gas-phase reaction SiMe3(NEt2) + HF → SiMe3F + HNEt2 by transition-state theory on CCSD(T)//PBE0-D3(BJ) (remark: not checked against measurements; the barrier from the reactants' complex may be much higher) => log10 of the pseudo-first-order rate coefficient (s⁻¹) at 200 °C under 100 Pa of the co-reactant -0.5, log10 of the pseudo-first-order rate coefficient (s⁻¹) at 300 °C under 100 Pa of the co-reactant -0.1, log10 of the pseudo-first-order rate coefficient (s⁻¹) at 400 °C under 100 Pa of the co-reactant 0.2
IGZO (space group P2/m, No. 10), gallium–oxygen divacancy (Vac(Ga)–Vac(O)), ordered-cation model, O site with local environment Ga×2, Zn×2, mean 1.99 Å, N↑ − N↓ equivalent to 2 μB at q = +1 and 1 μB at q = 0 by r2SCAN meta-GGA (remark: one charge is never the lowest (negative U); this method missed its lab check) => ε(0/+) − Ev 0.12 eV, Ec − ε(0/+) 1.67 eV
Si substituting for Co at the coincidence interface of Si-terminated CoSi2(111) with N-terminated WC-type TaN(0001), one antisite atom per 0.86 nm², matched at 7:12 surface cells, rotated by 10.9°, TaN strained by -2.2% and -2.2% by r2SCAN meta-GGA (remark: this method missed its lab check; an idealized interface, with no sites tried inside the TaN; a lower structure may exist; the clean interface may be only metastable; the conductor would break within itself first; the fracture surfaces are metastable) => negative of the Rice–Wang embrittling potency for an antisite atom on the TaN fracture surface -1.37 eV, change in work of separation normalized by interface area, antisite atom on the TaN fracture surface -0.26 J/m^2
gaseous Mo(CO)2(CNMe), name: dicarbonyl(methyl isocyanide)molybdenum by CCSD(T)//ωB97X-D3(BJ) (remark: not checked against measurements) => electron affinity (vertical) 0.81 eV, adiabatic electron affinity (AEA) 1.10 eV, VDE of the anion 1.16 eV
parallel bilayer GaS with AbbA BccB stacking, anions in capital letters, lowest plane first, gate-doped equally from both sides, carrier distribution at 300 K, atoms not allowed to move by DFT-LDA (remark: not checked against measurements; rough if the carriers fill a light pocket) => μ − E_VBM at an areal hole density of 3×10¹³ cm⁻² 32 meV, μ − E_VBM at an areal hole density of 1×10¹³ cm⁻² 64 meV, μ − E_VBM at an areal hole density of 0.3×10¹³ cm⁻² 97 meV, Fermi level position with respect to the CBM for 0.3×10¹³ electrons/cm² -61 meV, Fermi level position with respect to the CBM for 1×10¹³ electrons/cm² -26 meV, Fermi level position with respect to the CBM for 3×10¹³ electrons/cm² 15 meV
rutile TiO2, (111) film at -3% biaxial strain, space group Cm, the ideal rutile cell's axes a ≤ b by DFT (PBEsol) (remark: the same calculation in PBEsol on the r2SCAN+rVV10 structure missed its lab check) => optical dielectric constant along the a axis 7.39, clamped-ion permittivity along the b axis 7.39, optical dielectric constant along the c axis 8.51
cubic boron nitride, Ge substituting for B, q = +1, defect density 1×10²⁰ cm⁻³, without phonon-carrier scattering by HSE06 (partly with r2SCAN force constants) + T-matrix and Boltzmann transport (remark: the same calculation in r2SCAN missed its lab check on dopants that give free carriers; the defect's scattering is probably a little low; from a small supercell, whose images affect the defect strongly) => avg. phonon-defect relaxation rate 1/τ_def (f = 3 THz) 0.73 ns⁻¹, avg. phonon-defect relaxation rate 1/τ_def (f = 4 THz) 3.1 ns⁻¹, avg. phonon-defect relaxation rate 1/τ_def (f = 6 THz) 51 ns⁻¹, avg. phonon-defect relaxation rate 1/τ_def (f = 8 THz) 600 ns⁻¹, avg. phonon-defect relaxation rate 1/τ_def (f = 12 THz) 92 ns⁻¹, avg. phonon-defect relaxation rate 1/τ_def (f = 16 THz) 87 ns⁻¹
ordered In0.125Al0.875N (space group Cm, No. 8), Sb substituting for Al, alloy with ordered site occupancy, 2a crystallographic site with 4 adjacent nitrogen atoms, 1.91 Å away on average by r2SCAN meta-GGA => number of unpaired electrons in the +2 charge state 0.0, number of unpaired electrons in the +1 charge state 1, number of unpaired electrons in the 0 charge state 0.0, number of unpaired electrons in the -1 charge state 1, μ_Sb in the PAW sphere at defect charge state q = +1 0.15 μB, μ_Sb in the PAW sphere at defect charge state q = -1 0.23 μB
gas-phase ion-pair formation e⁻ + PCl2(OtBu) → PCl2⁻ + OtBu⁺ (rearranged) + e⁻ by B2GP-PLYP-D3(BJ)//ωB97X-D3(BJ) (remark: not checked against measurements) => 0 K thermochemical threshold energy 8.00 eV
neutral Hf atom interacting with a neutral Ir atom in vacuum, for the lowest-energy unrestricted determinant found by scalar-relativistic Hartree-Fock (remark: unlike r2SCAN's) => N↑ − N↓ at 0.6 Å separation 3, N↑ − N↓ at 1 Å separation 3, N↑ − N↓ at 1.1 Å separation 3
dissociation of adsorbed CHCHO into adsorbed C2H2 and O on Rh(111) by harmonic transition-state theory on optB88-vdW//rev-vdW-DF2 (remark: the same calculation in rev-vdW-DF2 missed its lab check on barriers) => decadic logarithm of the forward rate coefficient in s⁻¹ at 200 °C -0.4, decadic logarithm of the forward rate coefficient in s⁻¹ at 300 °C 1.8, decadic logarithm of the forward rate coefficient in s⁻¹ at 400 °C 3.5, log10(k_rev/s⁻¹) at 300 °C, per site at unit coverages -0.3
the gas-phase dissociative ionization e⁻ + Si(CH2SiMe3)F3 → SiF3 + CH2SiMe3⁺ (rearranged) + 2 e⁻ by PBE0-D3(BJ)//ωB97X-D3(BJ) (remark: not checked against measurements) => 0 K thermochemical threshold energy 10.66 eV
Al(Me-amd)I2(ads) → AlI2(ads) + Me-amd(ads) on IrAl(110) (Al/Ir-terminated), Me-amd: N,N'-dimethylacetamidinate by optB88-vdW//rev-vdW-DF2 (remark: the same calculation in rev-vdW-DF2 missed its lab check; an adsorbate has partly split; the top lies below the separated reactants or products) => barrier height from the adsorbed reactant to the transition state 0.28 eV
gaseous ZrH⁺, triplet, cation of: zirconium monohydride by ωB97X-D3(BJ) => net atomic charge of zirconium in the Hirshfeld scheme 1.15 e, net atomic charge of hydrogen in the Hirshfeld scheme -0.15 e, Hirshfeld atomic spin population of zirconium 1.98, Hirshfeld atomic spin population of hydrogen 0.02
nickel disilicide (space group Fm-3m, No. 225), freestanding 1.24-nm-thick (111)-oriented thin film, 12-atomic-layer slab, both surfaces Si-terminated, unrelaxed spacing of 0.78 Å to the subsurface Ni layer, ordered F adlayer (8 atoms/nm²) on the top surface, T = 300 K, transport along [10-1] by PBEsol on rescaled r2SCAN geometries (remark: not checked against measurements) => ballistic Landauer conductance per unit width at μ − EF = -0.2 eV 8.01 G₀/nm, ballistic Landauer conductance per unit width at μ − EF = -0.1 eV 7.69 G₀/nm, ballistic Landauer conductance per unit width at μ − EF = +0.1 eV 8.03 G₀/nm, ballistic Landauer conductance per unit width at μ − EF = +0.2 eV 8.55 G₀/nm
amorphous Al2O3 with 7.2 OH per nm², reaction O-H* + MoO2Cl2 → O-MoO2Cl* + HCl at a full inhibitor layer of dichlorodimethylsilane (bound by SiMe2Cl2 + H* → SiC2H6Cl* + HCl; 3.6 per nm²), less one molecule per cell,, 1.11 nm² cell, gas at 10 Pa by transition-state theory on HSE06-D3(BJ)//r2SCAN+rVV10 (remark: not checked against measurements; one patch of a glass that a learned potential made; the slab has a lower form; with estimated vibrations) => Arrhenius activation energy referenced to the adsorbed state at 400 °C 1.30 eV, log10 of the forward rate constant from the adsorbed state (s⁻¹) at 400 °C 1.7, base-10 logarithm of the reverse rate coefficient in s⁻¹ at 400 °C 10.6, log10 of the reactive uptake coefficient at 400 °C -9.6
GaAl7N8 (space group Cm), Be on Al's site, an ordered alloy, on the 4b site with 4 N neighbours at a mean 1.89 Å, in the growth that favours it most, with chemical potentials relative to the elements of -1.33 eV for Be and -2.23 eV for Al by r2SCAN with HSE06 band edges (remark: not checked against measurements) => formation energy at the VBM for charge state -1 3.61 eV, midgap formation energy 1.00 eV
gas-phase reaction ZrEt(NMe2)3 → Zr(NMe2)3 + Et by a collision-limit estimate on ωB97M(2)//PBE0-D3(BJ) (remark: not checked against measurements) => upper bound on log10(k∞/s⁻¹) at 200 °C -12.3, upper bound on log10(k∞/s⁻¹) at 300 °C -6.8, upper bound on log10(k∞/s⁻¹) at 400 °C -2.9
Ru (space group Fm-3m), Pt on Ru's site at the intrinsic stacking fault on (111) by PBEsol on rescaled r2SCAN geometries (VASP) (remark: not checked against measurements) => ΔE_seg (site adjacent to the fault plane, nearest position, negative = segregation favored) 0.429 eV, ΔE_seg (most favorable site near the fault, negative = segregation favored) -0.027 eV
amorphous InGaZnO_x (In/Ga/Zn molar ratio 5/1/6), O atom (bonded to 4 In; 2.71 Å from the defect) at an O vacancy holding one H (charge +1; as H on metal; the missing O was bonded to 3 In; nearest metals In at 2.1 Å, In at 2.3 Å, In at 2.6 Å, In at 2.9 Å and In at 3.3 Å) by HSE06 on r2SCAN geometries (remark: such values missed their lab check; a learned potential made the glass) => electric quadrupole coupling constant C_Q of the O-17 nucleus 2.63 MHz
cubic yttrium oxide (space group Ia-3, No. 206), Pd substituting for Y, 8a site, CN = 6 (O), d_avg = 2.28 Å by HSE06 hybrid DFT (remark: a further charge may be stable) => lowest thermodynamically stable charge state -3 e
germanium (space group Fd-3m, No. 227), aluminum on a germanium site at a coherent twin boundary (CTB) on (111), defect charge -1, its bulk site taken as zero by PBEsol on rescaled r2SCAN geometries (VASP) (remark: not checked against measurements) => site energy at 1.2 Å from the fault center (hexagonal stacking) 0.008 eV, site energy at 2.1 Å from the fault center (cubic stacking) 0.007 eV, site energy at 4.5 Å from the fault center (cubic stacking) -0.003 eV
diffusion of the Ni vacancy along the Σ3 (111)[1-10] symmetric tilt grain boundary in CsCl-type NiAl by DFT (PBEsol) (remark: not checked against measurements) => energy change on moving the defect from bulk NiAl to the boundary (negative if energetically favourable) -0.19 eV
4H-silicon carbide, Fe substituting for C, 4H host, Fe shifted off the k-type C site on relaxation, q = +2 with 2 unpaired e⁻, scattering by free electrons and holes ignored, orientation-averaged by HSE06 (partly with r2SCAN force constants) + T-matrix and Boltzmann transport (remark: the same calculation in r2SCAN missed its lab check on dopants that give free carriers; the defect's scattering is probably a little low; leaves out scattering by the defect's spin or reorientation; may not be converged in the phonon mesh; from a small supercell, whose images affect the defect strongly) => defect concentration nd that lowers κL by 10% at room temperature 1.6e+18 per cm³, defect concentration nd that lowers κL by 50% at room temperature 3.4e+19 per cm³